Calculated properties

According to r2SCAN meta-GGA, Ru2Cu [P-3m1, #164] has a density of states within about 0.4 eV of the Fermi level of 0.992 states/eV per atom. At the PET-MAD-S 1.6 (machine-learned potential) level, ScAlB2N4 [P3m1, #156] (periodic 2/2 multilayer) shows a volume of 9.1 Å³/atom. According to DFT (PBE), tungsten digermanide (WGe2) [I4/mmm, #139] has a density of states within about 0.4 eV of the Fermi level of 0.288 states/eV per atom, a shear modulus (Hill average) of 132.7 GPa, a Young's modulus (Hill average) of 316.8 GPa, an elastic constant C11 of 311.4 GPa, an elastic constant C12 of 117.8 GPa and an elastic constant C13 of 85.27 GPa. According to PET-OMat-S+D3(BJ) (machine-learned potential), a two-dimensional crystal of InSbSe2Te (double layer, no relative rotation, tellurium above deeper-lying selenium) has a binding energy of the two layers of 0.395 J/m². According to r2SCAN+rVV10, Co6NiPd [Pmm2, #25] (periodic 1/1 multilayer) has a magnetic moment of 1.50 μB/atom. According to PBE+D3(BJ), CdMgZn2S4 [P3m1, #156] has an electron effective mass of 0.19 m_e. At the DFT (PBE) level, TaNbN2 [Imm2] (1 + 1 superlattice) shows a density of 11.45 g/cm³, a mean distance to the nearest neighbour of 2.226 Å, a lattice constant a of 2.913 Å, a lattice constant b of 2.915 Å, a lattice constant c of 10.31 Å and a mean distance from Nb to its 6 nearest neighbours of 2.249 Å. According to PET-MAD-S 1.6 (machine-learned potential), AlInGaP2As [Pmm2] (2 + 2 superlattice) has a volume of 22.9 Å³/atom. According to WC, tin carbide (SnC) [P63mc, #186] (remark: doubtful: it includes the strain energy of another functional's geometry) has a formation energy of 0.81 eV/atom. At the DFT (PBEsol) level, KLiTa2O6 [R3, #146] (remark: doubtful) shows a hole mass (harmonic mean over directions) of 1.899 m_e. At the PET-MAD-S 1.6 (machine-learned potential) level, ordered Mg0.5Cd0.5Te [P-4m2, #115] shows a volume of 34.4 Å³/atom. According to DFT (PBEsol), tetragonal tungsten disilicide [I4/mmm, #139] has a density of states within about 0.4 eV of the Fermi level of 0.123 states/eV per atom.